At the r²SCAN with HSE06 band edges level, the point defect Pr<sub>Ca</sub> in Ca<sub>2</sub>TiSnSi<sub>2</sub>O<sub>10</sub> in P-1 (under the most favorable growth conditions for the defect) (remark: further charges may be stable) shows a formation energy at the VBM for charge state 0 of 0.68 eV.

According to r²SCAN with HSE06 band edges, NbAl<sub>3</sub>/Ga<sub>2</sub>AsSb(001) (remark: this method failed its lab check) has a Schottky barrier Φ<sub>n</sub> of 0.12 eV and a Schottky barrier Φ<sub>p</sub> of 0.29 eV.